First-principles data

With r2SCAN+rVV10, we obtain for the reaction O-H* + Hf(OiPr)4 → O-Hf(OiPr)3* + iPrOH (Hf(OiPr)4 = tetraisopropoxohafnium) on amorphous SiO2 with 4.1 OH/nm² (1.45 nm² surface unit cell) (remark: one patch of a glass that a learned potential made; the slab has a lower form) a dTS(H–O) of the bond formed in the reaction of 1.31 angstrom, a dTS(Hf–O) of the bond formed in the reaction of 2.34 angstrom, an O–H separation at the saddle point for the bond that breaks of 1.12 angstrom, a Hf–O separation at the saddle point for the bond that breaks of 2.19 angstrom, a lower bound on the saddle-point imaginary frequency of 239 1/cm and a zero-point correction to the TS energy referenced to the separated reactants of 0.00 eV.